Y2ScInN4 [Fmmm] by vdW-DF3-opt1 (remark: doubtful: it includes the strain energy of another functional's geometry) => ΔE vs. Pmmm order -17.39 meV per atom
NiPdIn2 [Pmmm], P4/mmm order by DFT-HSE06 (remark: doubtful: it includes the strain energy of another functional's geometry) => ΔE vs. Pmmm order 15.01 meV per atom
Ta4WMo3 [Fmmm] by r²SCAN-L (remark: doubtful: it includes the strain energy of another functional's geometry) => ΔE vs. Pmmm order 0.562 meV per atom
PbCdSn2TeSe3 [C2] by DFT-HSE06 (remark: doubtful: it includes the strain energy of another functional's geometry) => ΔE vs. Pmmm order -1.859 meV per atom
TaNi3AlGa [Pmm2] by MACE-MPA-0 (machine-learned potential) => ΔE vs. Pmmm order 1.859 meV per atom
VPdPt [Fmm2] by DFT (LDA) (remark: doubtful: it includes the strain energy of another functional's geometry) => ΔE vs. Pmmm order -4.638 meV per atom
VZnHgGa [Amm2] by DFT-HSE06 (remark: doubtful: it includes the strain energy of another functional's geometry) => ΔE vs. Pmmm order 9.955 meV per atom